Calculated properties

amorphous In-Ga-Zn oxide (In:Ga:Zn = 3:1:1), O atom (bonded to 2 In and 1 Ga; 3.18 Å from the defect) at an O vacancy (charge +2; the missing O was bonded to 4 In; nearest metals In at 2.2 Å, In at 2.6 Å, In at 2.7 Å, In at 3.1 Å and In at 3.6 Å); r2SCAN (remark: not checked against measurements; a learned potential made the glass; without the cell's charged background, about 0.2 eV higher per unit of positive charge; with the core hole its sign may differ); O 1s XPS binding energy shift (initial-state approximation) referenced to the mean of all O sites in the defect-free film: -0.14 eV; O 1s binding energy shift in the initial-state approximation, relative to the same atom without the defect: -0.17 eV
amorphous Ga-Zn mixed oxide with a molar Ga-to-Zn ratio of 2:1, O atom (bonded to 3 Ga; 3.62 Å from the defect) at an O vacancy with one H 3.0 Å away (charge -1; as H on metal; the missing O was bonded to 2 Ga and 2 Zn; the metals nearest to the vacant site are Ga at 1.1 Å, Ga at 1.7 Å, Zn at 2.5 Å, Ga at 3.2 Å and Zn at 3.4 Å); r2SCAN (remark: not checked against measurements; a learned potential made the glass; metals trap two of the electrons; includes a lasting rearrangement of the glass; without the cell's charged background, about 0.2 eV higher per unit of positive charge; with the core hole its sign may differ); O 1s XPS binding energy shift (initial-state approximation) referenced to the mean of all O sites in the defect-free film: 0.34 eV; O 1s binding energy shift in the initial-state approximation, relative to the same atom without the defect: -0.07 eV
amorphous In-Ga oxide (In:Ga = 1:5), O atom (bonded to 1 In and 2 Ga; 3.12 Å from the defect) at interstitial H (charge -1; as H on metal; nearest metals Ga at 1.5 Å, Ga at 2.3 Å, Ga at 2.9 Å, Ga at 3.3 Å and In at 3.4 Å); r2SCAN (remark: not checked against measurements; a learned potential made the glass; usually not the lowest form at this charge; without the cell's charged background, about 0.2 eV higher per unit of positive charge; with the core hole its sign may differ); O 1s XPS binding energy shift (initial-state approximation) referenced to the mean of all O sites in the defect-free film: -0.02 eV; O 1s binding energy shift in the initial-state approximation, relative to the same atom without the defect: 0.10 eV
amorphous In-Ga mixed oxide with a molar In-to-Ga ratio of 1:1, O atom (bonded to 3 In and 1 Ga; 3.74 Å from the defect) at an O vacancy (charge 0; the missing O was bonded to 3 In and 1 Ga; nearest metals Ga at 1.6 Å, In at 2.1 Å, In at 2.6 Å, In at 2.6 Å and Ga at 3.6 Å); r2SCAN (remark: not checked against measurements; a learned potential made the glass; with the core hole its sign may differ); O 1s XPS binding energy shift (initial-state approximation) referenced to the mean of all O sites in the defect-free film: 0.10 eV; O 1s binding energy shift in the initial-state approximation, relative to the same atom without the defect: 0.06 eV
amorphous In-Ga oxide (In:Ga = 2:1), O atom (bonded to 3 In and 1 Ga; 2.56 Å from the defect) at an O vacancy (charge 0; the missing O was bonded to 4 In; nearest metals In at 1.8 Å, In at 1.9 Å, In at 2.4 Å, In at 2.5 Å and Ga at 3.5 Å); r2SCAN (remark: not checked against measurements; a learned potential made the glass; with the core hole its sign may differ); O 1s XPS binding energy shift (initial-state approximation) referenced to the mean of all O sites in the defect-free film: 0.42 eV; O 1s binding energy shift in the initial-state approximation, relative to the same atom without the defect: 0.25 eV
amorphous Ga-Zn mixed oxide with a molar Ga-to-Zn ratio of 1:1, O atom (neighbours Ga at 1.83 Å (which has 4 O), Zn at 1.92 Å (4 O), Zn at 2.00 Å (3 O); 3.23 Å from the defect) at an O vacancy (charge 0; the missing O was bonded to 4 Zn; nearest metals Zn at 1.8 Å, Zn at 1.8 Å, Zn at 1.9 Å, Zn at 3.0 Å and Ga at 3.3 Å); r2SCAN (remark: not checked against measurements; a learned potential made the glass; with the core hole its sign may differ); O 1s XPS binding energy shift (initial-state approximation) referenced to the mean of all O sites in the defect-free film: -0.49 eV; O 1s binding energy shift in the initial-state approximation, relative to the same atom without the defect: -0.41 eV
amorphous In-Zn oxide (In:Zn = 2:1), O atom (bonded to 3 In and 1 Zn; 3.15 Å from the defect) at interstitial H (charge +1; as a hydroxyl; nearest metals Zn at 2.4 Å, In at 2.6 Å, In at 2.8 Å, In at 2.8 Å and In at 3.4 Å); r2SCAN (remark: not checked against measurements; a learned potential made the glass; includes a lasting rearrangement of the glass; without the cell's charged background, about 0.2 eV higher per unit of positive charge; with the core hole its sign may differ); O 1s XPS binding energy shift (initial-state approximation) referenced to the mean of all O sites in the defect-free film: -0.24 eV; O 1s binding energy shift in the initial-state approximation, relative to the same atom without the defect: 0.08 eV
amorphous multicomponent oxide with In, Ga and Zn cations in a mole ratio of 3:2:1, O atom (bonded to 2 Ga and 1 Zn; 2.89 Å from the defect) at interstitial H (charge -1; as a hydroxyl; nearest metals Ga at 2.5 Å, In at 2.7 Å, In at 2.9 Å, In at 2.9 Å and In at 3.0 Å); r2SCAN (remark: not checked against measurements; a learned potential made the glass; it may ionize in a larger cell; metals trap two of the electrons, and in HSE06 such forms are almost never as stable as charge +1; includes a lasting rearrangement of the glass; without the cell's charged background, about 0.2 eV higher per unit of positive charge; with the core hole its sign may differ); O 1s XPS binding energy shift (initial-state approximation) referenced to the mean of all O sites in the defect-free film: 0.09 eV; O 1s binding energy shift in the initial-state approximation, relative to the same atom without the defect: 0.03 eV
a-Ga$_2$O$_3$, O atom (bonded to 3 Ga; 3.61 Å from the defect) at an O vacancy holding one H (charge -1; as H on metal; the missing O was bonded to 3 Ga; nearest metals Ga at 1.6 Å, Ga at 1.9 Å, Ga at 2.1 Å, Ga at 3.2 Å and Ga at 3.4 Å); r2SCAN (remark: not checked against measurements; a learned potential made the glass; metals trap two of the electrons; without the cell's charged background, about 0.2 eV higher per unit of positive charge; with the core hole its sign may differ); O 1s XPS binding energy shift (initial-state approximation) referenced to the mean of all O sites in the defect-free film: -0.09 eV; O 1s binding energy shift in the initial-state approximation, relative to the same atom without the defect: -0.02 eV
amorphous In-Zn mixed oxide with a molar In-to-Zn ratio of 1:5, O atom (bonded to 1 In and 3 Zn; 3.50 Å from the defect) at an O vacancy holding one H (charge +1; as H on metal; the missing O was bonded to 1 In and 3 Zn; nearest metals Zn at 2.1 Å, Zn at 2.2 Å, Zn at 2.4 Å, In at 2.4 Å and Zn at 3.1 Å); r2SCAN (remark: not checked against measurements; a learned potential made the glass; without the cell's charged background, about 0.2 eV higher per unit of positive charge; with the core hole its sign may differ); O 1s XPS binding energy shift (initial-state approximation) referenced to the mean of all O sites in the defect-free film: 0.70 eV; O 1s binding energy shift in the initial-state approximation, relative to the same atom without the defect: 0.24 eV
a-InGaZnO$_4$ model prepared by cooling at 3 K/ps, O atom (bonded to 1 In, 1 Ga and 1 Zn; 3.79 Å from the defect) at interstitial H (charge -1; as a hydroxyl; nearest metals Ga at 2.4 Å, Ga at 2.4 Å, Zn at 2.6 Å, Ga at 3.2 Å and Ga at 3.3 Å); r2SCAN (remark: not checked against measurements; a learned potential made the glass; it may ionize in a larger cell; metals trap two of the electrons, and in HSE06 such forms are almost never as stable as charge +1; without the cell's charged background, about 0.2 eV higher per unit of positive charge; with the core hole its sign may differ); O 1s XPS binding energy shift (initial-state approximation) referenced to the mean of all O sites in the defect-free film: -0.09 eV; O 1s binding energy shift in the initial-state approximation, relative to the same atom without the defect: 0.20 eV
amorphous Ga-Zn oxide (Ga:Zn = 1:5), O atom (bonded to 1 Ga and 3 Zn; 2.87 Å from the defect) at interstitial H (charge -1; as H on metal; nearest metals Zn at 1.7 Å, Zn at 1.8 Å, Zn at 2.8 Å, Zn at 3.3 Å and Zn at 3.4 Å); r2SCAN (remark: not checked against measurements; a learned potential made the glass; usually not the lowest form at this charge; without the cell's charged background, about 0.2 eV higher per unit of positive charge; with the core hole its sign may differ); O 1s XPS binding energy shift (initial-state approximation) referenced to the mean of all O sites in the defect-free film: -0.43 eV; O 1s binding energy shift in the initial-state approximation, relative to the same atom without the defect: -0.45 eV